First-principles data

Crystal  Space group  Case  Functional  Remark  γ<sub>surf</sub> [J m⁻²]
ReN (rhenium mononitride)  No. 221  (100) facet  r²SCAN  -  2.02
SnIr<sub>2</sub>Sb(11-20) surface  No. 187  -  r²SCAN  -  1.45
ScTi5N3  Pmn21  (211) surface  r²SCAN  -  2.38
ordered As<sub>2</sub>Se<sub>1.5</sub>S<sub>1.5</sub>(201) surface  No. 8  -  r²SCAN+rVV10  -  0.20
Ti<sub>6</sub>O(11-24) surface  No. 163  -  r²SCAN  -  2.31
Pa<sub>3</sub>LuN<sub>4</sub>(112) surface  No. 129  -  r²SCAN  -  1.94
Ag<sub>2</sub>Te<sub>2</sub>Se(110) surface  No. 166  -  r²SCAN+rVV10  -  0.38
HgAuPtIrZr<sub>2</sub>(100) surface  No. 38  -  r²SCAN  -  1.26
Ga<sub>2</sub>BeSe<sub>4</sub>(010) surface  No. 31  -  r²SCAN+rVV10  -  0.34
RbSiH<sub>2</sub>F<sub>3</sub>(01-18) surface  No. 160  -  r²SCAN+rVV10  -  0.13
Cs8W3TeO16  Pm  (111) surface  r²SCAN  -  0.24
LiLu2CuSe4  P21/c  (010) surface  r²SCAN  -  0.42
AlCuLi(121) surface  No. 74  -  r²SCAN  -  1.18
PdCs<sub>2</sub>Te<sub>2</sub>(130) surface  No. 71  -  r²SCAN+rVV10  -  0.42
Ir<sub>3</sub>Os<sub>3</sub>Re(21-30) surface  No. 176  -  r²SCAN  -  3.35
Al<sub>4</sub>NiBeO<sub>8</sub>(10-12) surface  No. 186  -  r²SCAN+U  -  1.89
WTa<sub>35</sub>N<sub>18</sub>(101) surface  No. 1  -  r²SCAN  -  2.80
chalcopyrite ZnSiSb<sub>2</sub>(116) surface  -  -  r²SCAN  -  0.63
NaRb<sub>2</sub>(10-10) surface  No. 194  -  r²SCAN+rVV10  -  0.07
LiNi2Si2  I4/mmm  (001) surface, no spin  PBEsol  -  1.31
Pt<sub>7</sub>Rh<sub>9</sub>Ta<sub>4</sub>(011) surface  No. 6  -  r²SCAN  -  2.30
Ti2TcFe  R-3m  (11-23) surface  r²SCAN  -  2.74
Sr5Ir4As4Br2F4  I4/mmm  (001) surface  r²SCAN  -  0.08
AuYS<sub>2</sub>(0001) surface  No. 166  -  r²SCAN+rVV10  -  0.61
Ti<sub>3</sub>MnSr<sub>4</sub>O<sub>12</sub>(100) surface  No. 229  -  r²SCAN+U  may be polar  1.29
Mo<sub>2</sub>N (dimolybdenum nitride)  No. 194  (10-11) facet  r²SCAN  -  2.76
BeGeAs2  I-42d  (116) surface  r²SCAN  -  1.00
SnTi<sub>3</sub>O(211) surface  No. 221  -  r²SCAN+rVV10  -  1.63
CrAlFeO<sub>4</sub>(110) surface  No. 74  -  r²SCAN  -  1.35
MgCuAsO<sub>4</sub>(110) surface  No. 63  -  r²SCAN  -  0.91
Ba<sub>24</sub>IrO<sub>24</sub>B<sub>8</sub>P<sub>7</sub>(010) surface  No. 8  -  r²SCAN  -  0.76
TaCu<sub>6</sub>O<sub>8</sub>Cl(331) surface  No. 225  -  r²SCAN+U+rVV10  may be polar  1.20